DD-r²SCAN run on rutile GeO2 (space group P42/mnm), Ru on Ge's site, net spin 3 μB at charge +1 and 2 μB at charge 0 (remark: such barriers missed their lab check, and real ones can be far lower) finished: Eb,p (classical, CC diagram, q = 0 before capture) = 0.18 eV, activation barrier for capture of a hole at charge 0, Marcus model = 0.17 eV
DD-r²SCAN run on 4H-SiC (space group P63mc), aluminum-for-carbon substitution, on the quasi-cubic site of C, net spin 2 μB at charge +3 and 1 μB at charge +2 (remark: the spin is unsure; the same atoms are lower as another defect; from an extrapolated curve; such barriers missed their lab check, and real ones can be far lower) finished: classical thermal barrier for electron capture from the 1D configuration-coordinate model, starting charge state +3 = 2.45 eV